C₂H₅ coadsorbed with EtCp on Mo(110) (EtCp preadsorbed at 2.3 nm⁻²), 1.75 nm² of surface per periodic cell by optB88-vdW//rev-vdW-DF2 (remark: the same calculation in rev-vdW-DF2 missed its lab check on clean surfaces; the clean surface's cell may differ in width) -> ΔE_ads relative to the clean surface (positive = weaker adsorption) 0.45 eV
Ni(cyclo[CCHCHCHCH])(NO) adsorbed on Ni-terminated δ-Ni2Si(100) (axes b < a < c) precovered with 15.3 Si per nm², 1.05 nm² cell by r2SCAN+rVV10//rev-vdW-DF2 (remark: the same calculation in rev-vdW-DF2 missed its lab check on clean surfaces; the surface itself rearranges; an adsorbed state may be short-lived; an adsorbate's ring lies on the surface, and has nearly left its metal; it binds differently on the clean surface) -> ΔE_ads relative to the clean surface (positive = weaker adsorption) -0.67 eV
N2 adsorbed on Ru(0001) precovered with 1.9 (MeCp) per nm², 1.59 nm² cell by r2SCAN+rVV10//rev-vdW-DF2 (remark: the same calculation in rev-vdW-DF2 missed its lab check on clean surfaces; the clean surface's cell may differ in width) -> ΔE_ads relative to the clean surface (positive = weaker adsorption) -0.08 eV
SiH₃N(CH₃)₂(ads) on TaSi₂(10-12) (Si-term., 3.9 N(CH₃)₂/nm² preadsorbed), 1.53 nm² of surface per periodic cell by optB88-vdW//rev-vdW-DF2 (remark: the same calculation in rev-vdW-DF2 missed its lab check on clean surfaces; an adsorbed state may be short-lived; it may split as it lands; it binds differently on the clean surface) -> ΔE_ads relative to the clean surface (positive = weaker adsorption) 0.96 eV
atomic H adsorbed on Ni/Si-terminated NiSi(111) precovered with 1.3 (EtCp) per nm², 1.54 nm² of surface per periodic cell by RPBE//rev-vdW-DF2 (remark: the same calculation in rev-vdW-DF2 missed its lab check on clean surfaces; the clean surface's cell may differ in width) -> ΔE_ads relative to the clean surface (positive = weaker adsorption) -0.05 eV
adsorbed MoO₂Cl₂ on Si-terminated Mo₃Si(110) carrying 5.9 pre-adsorbed I per nm², 1.35 nm² of surface per periodic cell by RPBE//rev-vdW-DF2 (remark: the same calculation in rev-vdW-DF2 missed its lab check on clean surfaces; it may split as it lands; it binds differently on the clean surface) -> ΔE_ads relative to the clean surface (positive = weaker adsorption) 2.47 eV
SiCl₄ adsorbed on Si-terminated IrSi(011) (b < a < c) precovered with 19.1 Ir nm⁻², 1.57 nm² of surface per periodic cell by rev-vdW-DF2 (remark: this method missed its lab check on clean surfaces; the surface itself rearranges; it binds differently on the clean surface) -> ΔE_ads relative to the clean surface (positive = weaker adsorption) -0.22 eV
CH3CH2I adsorbed on Ir(111) precovered with 1.9 (EtCp) per nm², 1.61 nm² cell by optB88-vdW//rev-vdW-DF2 (remark: the same calculation in rev-vdW-DF2 missed its lab check on clean surfaces; the clean surface's cell may differ in width) -> ΔE_ads relative to the clean surface (positive = weaker adsorption) 0.11 eV
N₂(ads) on Rh(111) precovered with cyclopentadienyl (Cp) groups at 1.9 per nm², 1.57 nm² of surface per periodic cell by optB88-vdW//rev-vdW-DF2 (remark: the same calculation in rev-vdW-DF2 missed its lab check on clean surfaces; the clean surface's cell may differ in width) -> ΔE_ads relative to the clean surface (positive = weaker adsorption) -0.01 eV
Co(iPr-dad)2 adsorbed on Si-terminated CoSi2(111) precovered with 6.1 Co per nm², 1.49 nm² cell, iPr-dad: 1,4-diisopropyl-1,4-diazabutadiene by optB88-vdW//rev-vdW-DF2 (remark: the same calculation in rev-vdW-DF2 missed its lab check on clean surfaces; it binds differently on the clean surface) -> ΔE_ads relative to the clean surface (positive = weaker adsorption) -1.73 eV
Cu(Me-amd) adsorbed on Al-terminated θ-CuAl2(001) precovered with 6.8 CH3 per nm², 1.46 nm² cell, Me-amd: N,N'-dimethylacetamidinate by r2SCAN+rVV10//rev-vdW-DF2 (remark: the same calculation in rev-vdW-DF2 missed its lab check on clean surfaces; the surface itself rearranges; the layer rearranges into a higher form than its reference, and a lower one may exist; an adsorbed state may be short-lived) -> ΔE_ads relative to the clean surface (positive = weaker adsorption) 0.53 eV
Ru(Me-amd)2(CO)2 adsorbed on Al-terminated RuAl(100) precovered with 4.3 C2H5 per nm², 1.61 nm² cell, Me-amd: N,N'-dimethylacetamidinate by rev-vdW-DF2 (remark: this method missed its lab check on clean surfaces; it binds differently on the clean surface) -> ΔE_ads relative to the clean surface (positive = weaker adsorption) 1.26 eV